DFT-PBEsol predicts that B2 KH (under biaxial strain of +1.2% in the (001) plane) has a strain-induced change in total energy of 0.701 meV atom⁻¹ and a mean in-plane stress σ_∥ (positive = tensile) of 0.622 GPa.